Calculated properties

1. a-Al2O3 (7.2 OH/nm²), reaction O-H* + MoCp2H2 → O-MoH2(C5H5)* + CpH (MoCp2H2 = bis(cyclopentadienyl)dihydridomolybdenum) at a full inhibitor layer of (dimethylamino)trimethylsilane (bound by SiMe3(NMe2) + H* → SiC3H9* + C2H7N; 2.7 per nm²), less one molecule per cell,, 1.11 nm² cell, gas at 10 Pa: transition-state theory on HSE06-D3(BJ)//r2SCAN+rVV10 (remark: not checked against measurements; one patch of a glass that a learned potential made; the slab has a lower form; with estimated vibrations) log10 of the site-normalised net rate (s⁻¹) at 150 °C, parallel reactions not considered -17.5, log10 of the site-normalised net rate (s⁻¹) at 250 °C, parallel reactions not considered -14.3, log10 of the site-normalised net rate (s⁻¹) at 350 °C, parallel reactions not considered -12.1
2. β-Si3N4(0001) with surface densities of 6.0 nm⁻² for NH2 and 6.0 nm⁻² for NH, band of the symmetric N-H stretch of NH2 bonded to Si (one mode per cell) at the reacting site after the step Mo(CO)6 → Mo(CO)5* + CO, 1.5 nm² cell: DFT (PBEsol) (remark: such values missed their lab check in r2SCAN+rVV10; the product may have lower forms) harmonic frequency ω 3406 cm-1
3. the reaction CHCH(O)CHC* → CCHCH(C)O* + H* on Ir(111): r2SCAN+rVV10//rev-vdW-DF2 (remark: not checked against measurements) energy change of the surface reaction, each species adsorbed on its own -0.08 eV
4. bare molybdenum(110), bis(tert-butylimido)bis(dimethylamido)molybdenum adsorbed on a full inhibitor layer of bis(dimethylamino)dimethylsilane (bound by SiMe2(NMe2)2 → SiC6H17N2* + ½ H2; 2.0 per nm²), less one molecule per cell,, 1.54 nm² cell: transition-state theory on optB88-vdW//r2SCAN+rVV10 (remark: not checked against measurements; the inhibitors move aside, over an unknown barrier; with estimated vibrations) activation energy for molecular desorption from the Arrhenius equation at 250 °C 1.57 eV, log10(k_des/s⁻¹) for molecular desorption at 150 °C 4.5, log10(k_des/s⁻¹) for molecular desorption at 250 °C 8.1, log10(k_des/s⁻¹) for molecular desorption at 350 °C 10.6
5. cubic intermetallic Al3Sc (100) (Pm-3m, No. 221), outer planes as cut: AlSc/Al2/AlSc/Al2 at depths of 0.0/2.0/4.1/6.1 Å: r2SCAN+rVV10//rev-vdW-DF2 (remark: not checked against measurements) work function 3.8 eV
6. gadolinium–gallium co-doped tetragonal ZrO2 (P42/nmc), on 6.25% and 6.25% of cation sites respectively, with 3.12% of O sites vacant as compensation, stress-free, one quasi-random Zr28Gd2Ga2O62 cell: r2SCAN+rVV10 effective coordination number of O 3.3, average bond distance of O to its bonded neighbors 2.142 Å
7. free-standing (010) slab of nonpolar orthorhombic (Pbcn) ZrO2 with 2 cation layers, indexed on a 5.0 × 5.6 × 5.2 Å cell, bare: r2SCAN+rVV10 (remark: this method missed its lab check; the Pbcn crystal isn't quite a minimum; the film left that phase as it relaxed, and what it became depends on the search) percentage change from bulk in the separation of cation layers 1 and 2 (labelled from the surface inwards, mean of upper and lower faces) -3.5 %
8. reaction tmeda* → CH3N(CH3)CH2CHN(CH3)CH3* + H* on Si-terminated CoSi2(111), tmeda: tetramethylethylenediamine: harmonic transition-state theory on optB88-vdW//rev-vdW-DF2 (remark: the same calculation in rev-vdW-DF2 missed its lab check on barriers) log10 of the forward rate coefficient in s⁻¹ at 200 °C 1.0, log10 of the forward rate coefficient in s⁻¹ at 300 °C 3.2, log10 of the forward rate coefficient in s⁻¹ at 400 °C 4.7, log10(k_rev/s⁻¹) at 300 °C, per site at unit coverages 4.2, base-10 logarithm of the reactive sticking coefficient at 300 °C -2.1
9. dried a-SiO2 slab with a free OH coverage of 1.4 nm⁻² and strained Si exposed at the surface, B atom (bonded to 3 Cl, and to O of the surface) of intact adsorbed BCl3, coverage 0.69 per nm²: r2SCAN on r2SCAN+rVV10 geometries (remark: one small patch, and a learned potential made the glass; the surface is metastable, as it has a lower form; at best metastable, as a reacted form is lower) ground-state QTAIM charge of B 2.11 e, QTAIM charge of B in the presence of the core hole, including the hole's charge 0.80 e, number of electrons gained by the adsorbate on core-hole formation from Bader analysis, which overestimates the charge transfer 0.32
10. tetragonal intermetallic LiAg (I41/amd, No. 141), r2SCAN structure: LAK (remark: the lattice has imaginary phonons at 295 K in one or more functionals) average carrier speed at the Fermi level 10.5 ×10⁵ m/s
11. cubic InP (indium phosphide) (F-43m, No. 216), under a constant hydrostatic pressure of 4 GPa, in shear on (111) along [11-2], other stresses relaxed, stress and strain counted from the hydrostatic state: r2SCAN meta-GGA enthalpy per atom relative to the unsheared state at a shear strain of 42% 191.5 meV atom⁻¹
12. gaseous BFCl, name: chlorofluoroboron: binary-encounter-Bethe (BEB) theory on Hartree-Fock orbitals with an ωB97M-V threshold (remark: not checked against measurements) total ionization cross section at an incident electron energy of 10 eV 0.0508 Å², total ionization cross section at an incident electron energy of 12 eV 0.210 Å², total ionization cross section at an incident electron energy of 15 eV 0.614 Å², total ionization cross section at an incident electron energy of 20 eV 1.66 Å², total ionization cross section at an incident electron energy of 30 eV 3.44 Å², total ionization cross section at an incident electron energy of 50 eV 5.05 Å²
13. neutral Be atom interacting with a neutral Ru atom in vacuum, lowest electronic state found, head-on collision, by centre-of-mass energy: scalar-relativistic PBE0 (remark: not checked against measurements) closest-approach distance at 1 eV 1.471 Å, closest-approach distance at 3 eV 1.380 Å, closest-approach distance at 10 eV 1.201 Å, closest-approach distance at 30 eV 0.985 Å, closest-approach distance at 100 eV 0.751 Å, closest-approach distance at 300 eV 0.542 Å
14. Ta((CH3)3CN)(CH3NCH2)(N(CH3)2)2 adsorbed on N-terminated ε-TaN(10-11): rev-vdW-DF2 (remark: this method missed its lab check) formation energy ΔEf with respect to solid tantalum and gaseous CH4, NH3 and H2 3.74 eV
15. [BaCl(H2O)7]⁺ in aqueous solution, dodecahedral, singlet: ωB97M-V/SMD//B3LYP-D4 with 12 explicit outer waters (remark: a structure keeps a stray imaginary mode) total IAO charge of the explicit outer hydration shell 0.30 e
16. fluorine-terminated m-HfO2(-111) with a F surface density of 18.3 nm⁻², ligand transfer F* + TiCl4 → Cl* + TiFCl3, which hands Cl to a top Hf atom (originally bonded to 5 F and 3 O), 1.31 nm² cell: ωB97M-V//r2SCAN+rVV10 (remark: not checked against measurements; the starting site has a lower form; the surface is metastable, as it has a lower form) adsorption energy of the unreacted molecule (negative = exothermic) -0.81 eV, reaction energy from the separated reactants to the adsorbed products, before desorption -0.49 eV